Computed values

Q: What does optB88-vdW give for a P-for-S substitution (P_{S}) (site 3 of 3) in MgLa3AlS7 (space group P63, hexagonal) (1 in 14) (remark: doubtful: it includes the strain energy of another functional's geometry)?
A: The substitution energy is 3.12 eV.